compound	symmetry	system	functional	remark	maximum site-projected spin moment [μB]
HoSCl	Pmmn	+1.5% uniaxial strain along [001]	HSE06+D3(BJ)	doubtful: the run may have ended in a false, metastable or unconverged electronic or spin state	3.949